Simulation summary

polar orthorhombic (Pca21) HfO2 with Y on 6.25% of the cation sites and compensating vacancies on 1.56% of the O sites (lattice-matched to the polar phase's (111) plane under -3% biaxial strain, own minimum-energy orientation, cation disorder from a single Hf30Y2O63 SQS) was studied in LDA (remark: not checked against measurements), where its shortest pseudocubic lattice parameter equals 4.965 Å, its length of the middle pseudocubic axis equals 4.998 Å and its longest pseudocubic lattice constant equals 5.125 Å.
Within GGA-PBEsol, polar orthorhombic (Pca21) HfO2 with Ti on 12.5% of the cation sites (clamped to the polar phase's (001) plane at -2% biaxial strain, in its own lowest orientation, one quasi-random Hf28Ti4O64 cell) (remark: not checked against measurements) is found to have a shortest pseudocubic lattice parameter of 4.878 Å, a length of the middle pseudocubic axis of 5.104 Å and a longest pseudocubic lattice constant of 5.226 Å.
polar orthorhombic (Pca21) HfO2 with Sr on 6.25% of the cation sites and compensating vacancies on 3.12% of the O sites (lattice-matched to the polar phase's (111) plane under +2% biaxial strain, own minimum-energy orientation, cation disorder from a single Hf30Sr2O62 SQS) was studied in GGA-PBEsol (remark: not checked against measurements; the best-oriented polar phase is strongly distorted), where its shortest pseudocubic lattice parameter equals 5.068 Å, its length of the middle pseudocubic axis equals 5.135 Å and its longest pseudocubic lattice constant equals 5.246 Å.
Within LDA, monoclinic (P21/c) Hf0.5Zr0.5O2 with Ca on 3.12% of the cation sites and Ta on 6.25% of the cation sites (stress-free, one quasi-random Zr15Hf14Ta2CaO64 cell) (remark: not checked against measurements) is found to have a shortest pseudocubic lattice parameter of 5.064 Å, a length of the middle pseudocubic axis of 5.161 Å and a longest pseudocubic lattice constant of 5.224 Å.